DFT results

## CaMn2Bi2 [P21/m], (0 1 0) surface, film 4.0 angstroms in thickness
r²SCAN results
remark: not the ground state
density of states within about 0.2 eV of the Fermi level: 0.493 states/eV per atom
spin polarisation near the Fermi level: 64.77 %
largest spin moment on one atom: 4.174 μB